Simulation summary

Task: estimate the DFT-PBEsol result for In2GaAsSb2 [P-4m2] (at 2 GPa).
Answer: lowest zone-center optical phonon frequency (negative if imaginary) 30.30 1/cm

Q: What does HISS+SOC give for Ca₃ZnAl₃Ge₂ (calcium zinc aluminum germanide) [P6̄2m, No. 189]?
A: The theoretical VBM–CBM gap is 0.00 eV.

Q: What does DFT-r2SCAN give for InGa₃As₂SbP [Pm, No. 6]?
A: The atomic volume is 25.0 A^3/atom.

Task: estimate the DFT-HSE06 result for NbAl₂ intermetallic [Pmmn, No. 59].
Answer: atomic volume 16.9 A^3/atom

Task: estimate the DFT-r2SCAN result for Al₅C₃N [P6₃mc, No. 186] (+1% [112̄0] uniaxial strain).
Answer: average strain perpendicular to the loading direction -0.211 %

Task: estimate the DFT-HSE06 result for ilmenite-type nickel titanium trioxide (-0.5% [0001] uniaxial strain) (remark: not the ground state).
Answer: theoretical VBM–CBM gap 4.07 eV

Task: estimate the DFT (LDA) result for Al₂B₆N₅P₃ [P3m1, No. 156] (remark: doubtful: it includes the strain energy of another functional's geometry).
Answer: E_form -0.71 eV atom⁻¹

Q: What does AM05 give for LiAlSiSe₄ [I4̄, No. 82]?
A: The E_form is -0.77 eV atom⁻¹.

Q: What does DFT-HSE06 give for dimagnesium titanate [C2/m, No. 12]?
A: The theoretical minimum vertical band gap is 4.407 eV.

Q: What does DFT-r2SCAN give for MgZnSSe [P4/mmm, No. 123] (remark: without LO-TO splitting)?
A: The highest phonon wavenumber at q = 0 (without LO–TO splitting) is 259 1/cm.

Task: estimate the LAK result for TlAu₂Sb (thallium gold antimonide) [R3̄m, No. 166].
Answer: average DOS within approximately ±0.2 eV of the Fermi level 0.451 states/eV per atom and Fermi-surface average of v_F 9.600 10⁵ m/s

Q: What does DFT-PBEsol give for CsAgSeF6 [P312]?
A: The atomic volume is 21.1 A^3/atom.

Task: estimate the HISS result for TiCu₂Al₃ intermetallic [P4/mmm, No. 123].
Answer: atomic volume 14.0 A^3/atom

Task: estimate the PET-OMat-S (machine-learned potential) result for Mn₃Ni₂ intermetallic [Immm, No. 71].
Answer: Hill shear modulus 79.27 GPa, polycrystalline Young's modulus (Hill) 204.0 GPa, Poisson's ratio (Hill) 0.287, speed of sound (longitudinal, polycrystalline) 5.572 km s⁻¹, transverse acoustic velocity v_T in polycrystalline form 3.045 km s⁻¹ and Debye temperature (elastic) 455.1 K

Q: What does DFT-r2SCAN give for KNbO3 [R-3]?
A: The low-frequency dielectric constant is 11.6.
In the lab, KNbO3 (perovskite, Amm2) shows a static permittivity of 700 (298 K).

Task: estimate the DFT-PBEsol result for Ta3NbW2 [P4/mmm].
Answer: atomic volume 16.9 A^3/atom

Q: What does GFN1-xTB (tight binding) give for GaAl₂P₂As [P3m1, No. 156] (+2% strain along [112̄0], no Poisson relaxation)?
A: The strain-induced change in total energy is 3.047 meV/atom and the σ_uniaxial (tensile > 0) is 2.199 GPa.

Task: estimate the DFT-r2SCAN result for CdZn3Te2S2 [Amm2] (remark: doubtful).
Answer: low-frequency dielectric constant 10.3

Task: estimate the HISS result for Hf2RhAu [P4/mmm] (on the lattice of Hf2RhZn).
Answer: theoretical VBM–CBM gap 0.00 eV

Q: What does r²SCAN+D3(BJ) give for In₃Ga₅Se₅S₃ [P3m1, No. 156] (under 2 GPa pressure) (remark: without LO-TO splitting)?
A: The highest phonon wavenumber at q = 0 (without LO–TO splitting) is 331 1/cm.

Q: What does MACE-MPA-0 (machine-learned potential) give for InAl2GaBAs5 [Cm]?
A: The atomic volume is 22.6 A^3/atom.

Q: What does DFT-r2SCAN give for Mg4ZnGa [P4/mmm]?
A: The E_form is -0.06 eV atom⁻¹.

Task: estimate the RPA@r²SCAN result for WIr₂Ni intermetallic [P4/mmm, No. 123].
Answer: E_form -0.12 eV atom⁻¹

Q: What does vdW-DF-cx give for Sn₃Pb₅ intermetallic [P4̄3m, No. 215]?
A: The theoretical VBM–CBM gap is 0.00 eV.

Q: What does r²SCAN+D4 give for In2Sb2SeSTe4 [P2/m]?
A: The average DOS within approximately ±0.2 eV of the Fermi level is 0.323 states/eV per atom.

Q: What does DFT-r2SCAN give for AgCNS [R3m, No. 160] (+0.5% [11̄00] uniaxial strain)?
A: The low-frequency dielectric constant is 6.3.

Task: estimate the r²SCAN-L result for CaZnAl₂ intermetallic [R3̄m, No. 166].
Answer: average DOS within approximately ±0.2 eV of the Fermi level 0.394 states/eV per atom and Fermi-surface average of v_F 6.442 10⁵ m/s

Task: estimate the DFT-HSE06 result for TaNb₂N₃ (tantalum niobium nitride) [Imm2, No. 44].
Answer: theoretical minimum vertical band gap 1.217 eV

Task: estimate the DFT-HSE06 result for ZrPtZn [P-62m].
Answer: average DOS within approximately ±0.4 eV of the Fermi level 0.513 states/eV per atom

Q: What does DFT-r2SCAN give for Ta₂Hf₂MoP₅ (tantalum hafnium molybdenum phosphide) [P6̄m2, No. 187]?
A: The electrical resistivity at 300 K is 87.5 uOhm cm.

Task: estimate the DFT-PBEsol result for InAg₆Al intermetallic [P4/mmm, No. 123].
Answer: atomic volume 17.0 A^3/atom

Task: estimate the DFT-PBEsol result for SrCuIn₂Ge (strontium copper indium germanide) [I4mm, No. 107].
Answer: E_form -0.37 eV atom⁻¹